Simulation summary

When AgTaO3 (space group R-3c) (+4.5% uniaxial strain along [1-100], other dimensions held) is calculated with DFT-PBEsol, the energy relative to the unstrained cell is 20.80 meV/atom and the uniaxial stress, positive in tension is 12.18 GPa. When CoCuAl2 (space group Cmme) (+3% biaxial strain in the (001) plane) is calculated with EAM (force field) (remark: doubtful: it relaxed to a cell whose proportions differ from the given one's by over 8%), the energy relative to the unstrained cell is 12.98 meV/atom and the mean in-plane stress, positive in tension is 4.959 GPa. When S6Sn3Te2Zr (space group Cm, no. 8) (+2.4% biaxial strain parallel to (001)) is calculated with DFT-PBE (remark: doubtful), the energy relative to the unstrained cell is 3.847 meV/atom. We ran SevenNet-0 (machine-learned potential) on Ge2HfO8Si (space group Pm, no. 6) (+0.8% biaxial strain parallel to (001)) and found that its energy relative to the unstrained cell is 1.363 meV/atom and its mean in-plane stress, positive in tension is 2.728 GPa.